{"formula": "VO", "sg": "P4/nmm", "case": "(100) surface, 12.6 Å film", "xc": "HSE06", "remark": "doubtful: it includes the strain energy of another functional's geometry", "surface energy per unit area [J/m^2]": -0.06}
{"formula": "In3PSb2", "sg": "#156", "case": "neutral V_In (site 5 of 6), 36-atom cell, chemical potentials of the pure elements", "xc": "PET-OMAD-S (machine-learned potential)", "ΔE_f [eV]": 2.18}
{"formula": "Au6AgSn8", "sg": "#148", "xc": "r²SCAN", "N(E) within ~0.4 eV of E_F [states/eV per atom]": 0.381}
{"formula": "ordered Cs0.5Rb0.5NaSe", "sg": "#99", "case": "Sr_Na, on 1 of 8 sublattice sites", "xc": "HSE06", "calculated largest spacing between adjacent energy levels near the Fermi level [eV]": 2.647, "calculated electronic gap between occupied and empty levels [eV]": 0.000}